Computed values

RPBE run on diffusion of Mn along the Cu(111)–β-Si3N4(0001) coincidence boundary, 9:1 surface unit cells, twist angle 0°, in-plane strain in Si3N4 of -0.3% and -0.3% (remark: the same calculation in r2SCAN missed its lab check; an idealized interface) finished: relative energy of the substitutional Mn–vacancy pair on Cu sites, referenced to the most stable Mn state there = 0.55 eV, interstitial or interstitialcy Mn defect energy, with the most stable Mn state there as zero = 0.30 eV